Calculated properties

According to ωB97X-D3(BJ), gaseous In(CH2Ph)Cl2 (name: (benzyl)dichloroindium) has a Hirshfeld charge on the In atom of 0.61 e, a Hirshfeld charge on the benzyl ligand of -0.06 e and a Hirshfeld charge on each Cl atom of -0.28 e.
At the rev-vdW-DF2 level, N interstitial within a freestanding 2H-WS2 monolayer (remark: the same atoms are lower as another defect; not checked against measurements) shows a formation energy when neutral (from N2 gas) of 3.58 eV.
At the HISS + transition-state theory with r²SCAN prefactors level, interstitial H in amorphous InGaZnO4 (cooled at 3 K/ps) (mean over sites) (remark: a learned potential made the glass; not checked against measurements; only 11 of 32 sites gave a value; in r2SCAN it would probably ionise first at some sites; a larger cell would probably lower r2SCAN's barrier at most sites) shows a log10 of the lowest-barrier hop's rate per second (charge -1, from H on metal to a hydroxyl, at 100 °C) of -3.8, a log10 of the lowest-barrier hop's rate per second (charge -1, from H on metal to a hydroxyl, at 250 °C) of 1.1 and a log10 of the lowest-barrier hop's rate per second (charge -1, from H on metal to a hydroxyl, at 400 °C) of 3.8.
According to RPBE//rev-vdW-DF2, CCCCC on the Al/Rh-terminated (110) surface of RhAl (remark: the same calculation in rev-vdW-DF2 missed its lab check) has a formation energy (against CH4(g) and H2(g)) of 11.28 eV.
At the transition-state theory on PBEsol with r²SCAN+rVV10's prefactor level, a W monomer at a close-packed step on Cu(100) (remark: the same calculation in r2SCAN+rVV10 missed its lab check on barriers; the adatom is metastable, as it's lower once it enters or rearranges the surface; functionals disagree on its spin) shows a rate per path of descending the step by a hop (25 °C) of 2.6e-12 s⁻¹, a rate per path of descending the step by a hop (100 °C) of 1.8e-07 s⁻¹, a rate per path of descending the step by a hop (250 °C) of 0.060 s⁻¹ and a rate per path of descending the step by a hop (400 °C) of 69 s⁻¹.
At the HSE06+rVV10 on r²SCAN+rVV10 geometries level, W single atom on defective free-standing 1H-MoS2 monolayer with a four-atom vacancy (1 Mo + 3 neighbouring S) cut from the upper side (remark: not checked against measurements; leaving the opening costs more) shows a barrier to pass through the sheet from where it lands (from above) of 0.19 eV and a barrier to pass through the sheet from where it lands (from below) of 0.59 eV.
According to RPBE//rev-vdW-DF2, SiF3 adsorption on Ru/Si-terminated CsCl-type RuSi(110) (remark: the same calculation in rev-vdW-DF2 missed its lab check) has a formation energy (against HF(g), SiH4(g) and H2(g)) of -3.97 eV.
According to LAK with a full core hole on r²SCAN geometries, an O atom (of a hydroxyl; neighbours Zn at 2.05 Å (which has 4 O), In at 2.10 Å (6 O), In at 2.54 Å (6 O); H at 0.971 Å; 0.97 Å from the defect) at interstitial H (charge +1; as a hydroxyl; nearest metals Zn at 2.2 Å, Zn at 2.5 Å, In at 2.6 Å, In at 2.7 Å and Ga at 2.9 Å) in a-In–Ga–Zn–O with cation ratio In:Ga:Zn = 5:1:6 (1 eV broadening, energy scale calibrated to ZnO's measured peak) (remark: such values missed their lab check; a learned potential made the glass) has an onset of the O K-edge absorption (where the cross-section reaches 0.25 Mb) of 533.41 eV, a centroid of the O K-edge absorption (over 528 to 548 eV) of 538.97 eV, a peak energy of the O K-edge absorption (1st of 2 peaks) of 535.4 eV and a peak energy of the O K-edge absorption (2nd of 2 peaks) of 540.3 eV.
According to r²SCAN+rVV10, an isolated Cu atom on a single MoS2 layer has a distance to the nearest S atom (at its lowest site) of 2.23 Å, a height above the clean surface's outermost atom (at its lowest site) of 1.24 Å, a Bader charge (at its lowest site) of 0.44 e and a magnitude of its Hirshfeld spin moment (at its lowest site) of 0.27 μB.
At the B2GP-PLYP-D3(BJ)//ωB97X-D3(BJ) level, ion-pair production in the gas phase (e + BH3(PH3) → BH2(PH3)⁺ + H⁻ + e) (remark: not checked against measurements) shows a thermochemical threshold energy at 0 K of 9.90 eV.
At the ωB97M-V//ωB97X-D3(BJ) level, the formation of CoBr2⁺ by gas-phase elimination of atomic Cl from the rearranged molecular ion CoClBr2⁺ (remark: not checked against measurements; unsure, as CCSD(T) disagrees; an electronic state is unsure; a ground state's spin is unsure) shows a dissociation energy at 0 K of 2.51 eV.
According to detailed balance with unit sticking on RPBE//rev-vdW-DF2, MoOCl4 adsorbed on Mo(321) (remark: the same calculation in rev-vdW-DF2 missed its lab check on binding energies) has a log10 of the desorption rate constant in s⁻¹ (200 °C) of -31.1, a log10 of the desorption rate constant in s⁻¹ (300 °C) of -22.6 and a log10 of the desorption rate constant in s⁻¹ (400 °C) of -16.7.
At the scalar-relativistic LDA level, an isolated pair of neutral H and Pb atoms (lowest electronic state found, classical scattering by the repulsive part of the potential, by centre-of-mass energy) (remark: not checked against measurements) shows a momentum-transfer cross section (at 100 eV) of 1.29 Å², a momentum-transfer cross section (at 300 eV) of 0.634 Å², a momentum-transfer cross section (at 1000 eV) of 0.246 Å² and a momentum-transfer cross section (at 3000 eV) of 0.0897 Å².
According to r²SCAN, a B interstitial in monoclinic YAl3N4 (yttrium aluminum nitride) (space group Cm) (an ordered alloy) has a distance from the B atom to its nearest neighbour, N (charge +1) of 1.30 Å, a distance from the B atom to its nearest neighbour, N (charge 0) of 1.37 Å, a distance from the B atom to its nearest neighbour, N (charge -1) of 1.43 Å and a distance from the B atom to its nearest neighbour, N (charge -2) of 1.44 Å.
At the ωB97X-D3(BJ) level, gaseous InBr3 (name: indium tribromide) shows a Hirshfeld charge on the In atom of 0.56 e and a Hirshfeld charge on each Br atom of -0.18 e.
At the HSE06 on r²SCAN geometries level, an In atom (with a share of the trapped electrons; neighbours O at 2.13, 2.24 and 2.28 Å; nearest metal In at 2.94 Å; 1.91 Å from the defect) at an O vacancy (charge 0; the missing O was bonded to 4 In; nearest metals In at 1.9 Å, In at 2.1 Å, In at 2.2 Å, Ga at 3.3 Å and In at 3.6 Å) in amorphous indium gallium oxide with an atomic In:Ga ratio of 1:2 (remark: such values missed their lab check, which had only other elements; a learned potential made the glass) shows a quadrupole coupling C_Q of ¹¹⁵In of -265 MHz and a field-gradient asymmetry η of 0.68.